Computed values

compound & space group & case & method & remark & defect formation energy relative to the lowest-energy Zr site at the Ni-rich limit where a native defect becomes spontaneous [eV] & defect formation energy relative to the lowest-energy Zr site at the Al-rich limit where a native defect becomes spontaneous [eV] & formation energy relative to the most stable Zr site, at the midpoint of the chemical potential range [eV] \\
\hline
NiAl (nickel monoaluminide) & Pm$\bar{3}$m & point defect Zr$_\text{Al}$ & RPBE & not checked against measurements & 0.00 & 0.00 & 0.00 \\